Computed values

1. bare MgO(100) surface, reaction MgCl2(CH3CN)* + CH3CN(g) → MgCl2(CH3CN)2* at a top Mg atom (originally bonded to 5 O), 1.41 nm² cell: HSE06-D3(BJ)//r2SCAN+rVV10 (remark: not checked against measurements; a state may be metastable) ligand uptake energy (negative = exothermic) -0.73 eV